Simulation summary

Formula & Case & Theory & Remark & Result \\
\hline
a-InZnO (In:Zn = 1:5) & Zn atom (with a share of the trapped electrons; neighbours O at 1.94, 1.95 and 2.07 Å; nearest metal Zn at 2.42 Å; 4.34 Å from the defect) at interstitial H (charge -1; as a hydroxyl; nearest metals Zn at 2.4 Å, Zn at 2.4 Å, In at 2.6 Å, Zn at 2.7 Å and In at 2.9 Å) & LAK on r²SCAN geometries & such values missed their lab check; a learned potential made the glass; it may ionize in a larger cell; metals trap two of the electrons, and in HSE06 such forms are almost never as stable as charge +1 & nuclear quadrupole coupling constant C_Q of ⁶⁷Zn -22.0 MHz; asymmetry parameter η of the electric field gradient tensor 0.41 \\
a-GaZnO (Ga:Zn = 1:2) & Zn atom (bonded to 5 O at 1.98 to 2.26 Å), sample 4, generated by quenching, no defect introduced & HSE06 on r²SCAN geometries & such values missed their lab check; a learned potential made the glass & nuclear quadrupole coupling constant C_Q of ⁶⁷Zn 10.5 MHz \\